Formula, Symmetry, Case, Functional, Remark, Result, experimental value
tetragonal HZO, "P-4m2, No. 115", -, DFT-PBEsol, -, conduction-band effective mass 0.80 mₑ, -
monoclinic HfZrNb2Se8, "P2/m, No. 10", -, r²SCAN+D3(BJ), -, calculated density 6.433 g/cc; mean nearest-neighbour distance 2.620 Å; lattice constant a 6.285 Å; b lattice parameter 3.607 Å; cell length c 12.38 Å; conventional unit cell angle β 90.16 degrees, -
monoclinic NaLiMgGeO4, "Cm, No. 8", superlattice period 1 + 1, DFT-PBEsol, -, calculated density 4.050 g/cc; mean nearest-neighbour distance 1.986 Å; lattice constant a 10.40 Å; b lattice parameter 2.951 Å; cell length c 5.165 Å; conventional unit cell angle β 99.16 degrees, -
CsKSn2P2, P3m1, 2 + 2 superlattice, DFT-PBEsol, -, V/N 31 A^3/atom, -
ScGaS3, -, "two-dimensional crystal, bilayer, parallel stacking, S above subsurface S", DFT (LDA), -, interlayer binding energy Eb of the two sheets 0.212 J/m2, -
monoclinic PdPtGeSi, "P2_1, No. 4", superlattice period 2 + 2, DFT-PBE, -, calculated density 10.44 g/cc; mean nearest-neighbour distance 2.484 Å; lattice constant a 5.772 Å; b lattice parameter 6.152 Å; cell length c 7.204 Å; conventional unit cell angle β 90.10 degrees, -
Al2AsP, P3m1, 1 + 1 superlattice, DFT-PBEsol, -, conduction-band effective mass 0.32 mₑ, -
tetragonal MgZnO2, "P4/mmm, No. 123", -, SevenNet-l3i5 (machine-learned potential), -, formation energy from the elements -2.0 eV/atom, -
GeSb2Se4, -, two-dimensional crystal, DFT-PBE, doubtful, EA 5.5 eV, -
GeSc2Se2Te2, -, "two-dimensional crystal, 180°-twisted bilayer, Se-on-Se stacking", rev-vdW-DF2, doubtful, EA 5.4 eV, -
monoclinic MgSnSe2, "Pm, No. 6", -, DFT-PBEsol, -, V/N 28 A^3/atom, -
WSSe, -, two-dimensional crystal, DFT (LDA), doubtful, EA 3.5 eV, -
tetragonal ZnSnO2, "P4/nmm, No. 129", superlattice period 4 + 4, PBE+D3(BJ), -, V/N 15 A^3/atom, -
Si3GeSn2, Cm, -, revPBE, -, V/N 26 A^3/atom, -
Sb2SeTe2, -, "two-dimensional crystal, bilayer, parallel stacking, Te over Te", PBE+D3(BJ), doubtful, EA 4.9 eV, -
orthorhombic TaNbAsP, "Pmm2, No. 25", superlattice period 1 + 1, DFT-PBE, -, formation energy from the elements -0.8 eV/atom, -
trigonal ZrTiSe2S2, "P-3m1, No. 164", superlattice period 2 + 2, DFT (LDA), -, V/N 21 A^3/atom, -
MoS2, -, "sheet, two layers, turned 180°, S over Mo", DFT (LDA), -, interlayer binding energy Eb of the two sheets 0.287 J/m2, -
MoTe2, -, "sheet, two layers, parallel, Te over a hollow", vdW-DF-cx, doubtful, EA 3.9 eV, -
orthorhombic PdCoSi2, "Pmmn, No. 59", -, SevenNet-l3i5 (machine-learned potential), -, formation energy from the elements -0.3 eV/atom, -
orthorhombic ZrTi2VGe4, "Pmmm, No. 47", -, DFT-PBE, -, formation energy from the elements -0.4 eV/atom, -
trigonal TiSeS, "P-3m1, No. 164", superlattice period 4 + 4, PBE+D3(BJ), -, V/N 19 A^3/atom, -
orthorhombic Li2Al3Ag3, "Pmmm, No. 47", superlattice period 1 + 1, optB86b-vdW, doubtful: it includes the strain energy of another functional's geometry, formation energy from the elements -0.2 eV/atom, -
orthorhombic FeCoPdNi, "Pmmm, No. 47", -, revTPSS, doubtful: it includes the strain energy of another functional's geometry, formation energy from the elements 0.0 eV/atom, -
BeSiCS, -, "two-dimensional crystal, bilayer, 180° twist, S on top of C", PBE+D3(BJ), -, calculated bandgap 0.0 eV, -
hexagonal Mn2SbAs, "P-6m2, No. 187", superlattice period 1 + 1, DFT-r2SCAN, -, average DOS within approximately ±0.4 eV of the Fermi level 0.464 states/eV per atom; spin polarization near EF 3.62 %; largest on-site spin moment 3.253 μ_B, -
anatase titanium dioxide, "I4_1/amd, No. 141", -, DFT-PBE, -, lattice constant a 3.798 Å; cell length c 9.705 Å; calculated density 3.790 g/cc; mean nearest-neighbour distance 1.946 Å; mean Ti–neighbor distance (6 nearest neighbors) 1.964 Å, "a = 3.79, c = 9.51 Å (anatase), density 3.9 g/cm³ (anatase)"
ZrS2, -, "sheet, two layers, parallel, S over a deeper S", SCAN, -, EA 5.4 eV, -
rhombohedral PbSnSSe, "R3m, No. 160", -, DFT-PBE, -, lattice constant a 4.265 Å; cell length c 21.00 Å; calculated density 6.578 g/cc; mean nearest-neighbour distance 2.957 Å; mean Se–neighbor distance (6 nearest neighbors) 3.067 Å, -
hexagonal Pd2BiSn, "P-6m2, No. 187", -, DFT-PBE, -, formation energy from the elements -0.4 eV/atom, -
CuPt-ordered GaAlAs2, R3m, -, RPBE, -, orientationally averaged effective hole mass (harmonic average) 0.162 mₑ, -
trigonal ScInN2, "P3m1, No. 156", superlattice period 4 + 4, DFT-PBE, -, conduction-band effective mass 0.21 mₑ, -